Q: What does HSE06 give for the (11-20) surface of scandium copper selenide ScCuSe2 (No. 156) (15.5 Å film)?
A: The average nearest-neighbor distance ⟨dNN⟩ is 2.461 angstrom, the separation of the film's two opposite outermost atomic planes is 14.05 angstrom and the min. internuclear distance is 2.373 angstrom.

Q: What does PBEsol give for the (110) surface of Fe2Co3Pt5 (P4/mmm) (5.7 Å film)?
A: The average nearest-neighbor distance ⟨dNN⟩ is 2.599 angstrom, the separation of the film's two opposite outermost atomic planes is 3.734 angstrom and the min. internuclear distance is 2.564 angstrom.

Q: What does r²SCAN give for the (100) surface of La2Rh2Pd intermetallic (No. 127) (7.4 Å film)?
A: The average nearest-neighbor distance ⟨dNN⟩ is 2.656 angstrom, the separation of the film's two opposite outermost atomic planes is 5.942 angstrom and the min. internuclear distance is 2.603 angstrom.

Q: What does PBEsol give for a (010) film of Mn3Fe2Co intermetallic (about 8 Å thick (on the ordered crystal's own axes), with Cr for the outermost Mn) (remark: doubtful)?
A: The average nearest-neighbor distance ⟨dNN⟩ is 2.339 angstrom, the thickness between the outermost atoms is 6.069 angstrom and the first-neighbor distance from a substitutional site to the film's host atoms is 2.264 angstrom.